Computed values

| Crystal | Symmetry | System | Functional | Remark | Result |
|---|---|---|---|---|---|
| ScCoTiSi2 | C2/m | +2% biaxial strain in the (100) plane | PBEsol | - | computed band gap 0.00 eV |
| Rh<sub>3</sub>CoCu<sub>6</sub>Al<sub>2</sub> | No. 8 | - | r²SCAN+rVV10 | - | density of states within about 0.4 eV of the Fermi level 0.434 states/eV per atom; spin polarisation near the Fermi level -18.48 %; largest spin moment on one atom 2.155 μB |
| LaH<sub>2</sub>Br | No. 166 | +2.25% shear strain between [11-20] and [0001] | HSE06+D3 | - | mean distance to the nearest neighbour 2.523 Å; shortest distance from H to its first shell of neighbours 2.334 Å; longest distance from H to its first shell of neighbours 2.694 Å |
| Mn<sub>2</sub>IrCo<sub>2</sub>CuAl<sub>2</sub> | No. 115 | P-4m2 order with 67% unlike pairs | PBEsol+DMFT | - | largest lasting moment of a d shell in the paramagnet 3.365 μB; largest instantaneous moment of a d shell 3.559 μB |
| AlB4N2P3 | R3m | - | GFN1-xTB (tight binding) | - | volume 10.6 Å³ per atom |
| Sb<sub>3</sub>Se<sub>4</sub> | No. 166 | - | HSE06+D3(BJ) | doubtful: it includes the strain energy of another functional's geometry | formation energy -0.15 eV per atom |
| HfS3 | P21/m | -3% uniaxial strain along [100] | LDA | - | volume 18.4 Å³ per atom |
| C5FeS5 | C2/c | - | r²SCAN+rVV10 | doubtful | electron effective mass 2.95 electron masses |
| C<sub>3</sub>Si | No. 51 | - | HSE06 | - | computed band gap 1.47 eV |
| Mn<sub>4</sub>Pt<sub>2</sub>Pd<sub>2</sub>CoNi<sub>3</sub> | No. 107 | - | LDA | doubtful: it includes the strain energy of another functional's geometry | formation energy 0.13 eV per atom |
| Co3Ni3Ge2Si4 | Pm | - | PBEsol | - | volume 11.6 Å³ per atom |
| HfZrSeO<sub>5</sub> | No. 6 | -1% uniaxial strain along [010] | r²SCAN+D3(BJ) | - | electron effective mass 0.55 electron masses |
| WFeS₂Se₂ | No. 12 | on the lattice of SnWS2Se2 | HSE06 | - | magnetic moment 0.62 μB per atom |
| C<sub>28</sub>H<sub>20</sub>N<sub>2</sub>O<sub>2</sub>S<sub>2</sub> | No. 14 | at 1.5 GPa | r²SCAN+D3(BJ) | without LO-TO splitting | highest zone-center phonon 3259 cm⁻¹ |
| MgLa2SnO6 | R-3 | - | r2SCAN | doubtful | hole mass (harmonic mean over directions) 1.673 m_e |
| HfMn<sub>2</sub>As<sub>2</sub> | No. 139 | - | r2SCAN | - | formation energy -0.14 eV per atom |
| BaMoF<sub>6</sub> | No. 148 | - | MS-B86bl | doubtful: the average over energy may be far from the value at the Fermi level itself, and can even change the other way | density of states within about 0.2 eV of the Fermi level 0.997 states/eV per atom |
| Sc<sub>2</sub>FeGaC | No. 123 | - | r²SCAN+rVV10 | - | density of states within about 0.2 eV of the Fermi level 0.585 states/eV per atom |
| copper(I) tetrabromoaluminate | No. 82 | - | PBEsol | - | elastic constant C33 21.53 GPa; elastic constant C44 11.43 GPa; Poisson's ratio (Hill average) 0.196; longitudinal speed of sound in a polycrystal 2.161 km/s; transverse speed of sound in a polycrystal 1.329 km/s; elastic Debye temperature 142.5 K |
| HfNbAg | No. 107 | on the lattice of HfZrAg | r2SCAN | - | density of states within about 0.2 eV of the Fermi level 1.430 states/eV per atom; mean Fermi velocity 2.387 10⁵ m/s; elastic constant C11 106.6 GPa; elastic constant C12 40.25 GPa; elastic constant C13 118.7 GPa; elastic constant C33 78.19 GPa |
| zirconium monosulfide | No. 189 | - | HSE06 | doubtful: it includes the strain energy of another functional's geometry | formation energy -1.53 eV per atom |
| C5H10N10O2 | P-1 | at 0.5 GPa | DD-RSH-CAM | - | computed band gap 7.13 eV |
| CaInI<sub>3</sub> | No. 160 | - | G0W0+BSE | - | binding energy of the lowest direct exciton 0.668 eV; energy of the lowest bright exciton 4.824 eV; refractive index at 589 nm with excitons 2.047 |
| Ca<sub>4</sub>SbS<sub>2</sub>Cl | No. 139 | on the lattice of Ca4AsS2Cl | HSE06 | - | elastic constant C33 110.2 GPa; elastic constant C44 25.00 GPa; Poisson's ratio (Hill average) 0.251; longitudinal speed of sound in a polycrystal 5.740 km/s; transverse speed of sound in a polycrystal 3.310 km/s; elastic Debye temperature 376.6 K |
| Cu2InBSe4 | Aem2 | - | r2SCAN | doubtful: the gap is so narrow that the bands may be inverted | electron effective mass 0.09 electron masses |
| PbGeSeO<sub>6</sub> | No. 149 | -0.75% uniaxial strain along [0001] | PBEsol | - | volume 12.7 Å³ per atom |
| Hf<sub>2</sub>S<sub>3</sub>Te | No. 12 | +1% uniaxial strain along [010] | rev-vdW-DF2 | - | density of states within about 0.4 eV of the Fermi level 0.147 states/eV per atom; energy relative to the unstrained cell 0.605 meV/atom; uniaxial stress, positive in tension 0.958 GPa |
| B7NP6 | I-4m2 | - | PET-OMat-S (machine-learned potential) | - | volume 10.9 Å³ per atom |
| HgMnSeTe | No. 156 | - | SevenNet-0 (machine-learned potential) | - | bulk modulus 43 GPa |
| HfTiFe<sub>3</sub>As<sub>2</sub> | No. 160 | - | r2SCAN | - | onset of strong absorption (10 per μm) 1.268 eV; reflectance at 589 nm 54.74 %; refractive index at 193 nm 2.086 |
| Sc<sub>2</sub>STe<sub>2</sub> | No. 166 | - | r²SCAN+rVV10 | - | lattice constant a 3.927 Å; lattice constant c 29.39 Å; density 4.787 g/cm³; mean distance to the nearest neighbour 2.786 Å; shortest distance from S to its first shell of neighbours 2.767 Å; longest distance from S to its first shell of neighbours 2.767 Å |
| Na<sub>5</sub>CuN<sub>2</sub> | No. 139 | - | PBEsol | - | density of states within about 0.2 eV of the Fermi level 0.427 states/eV per atom |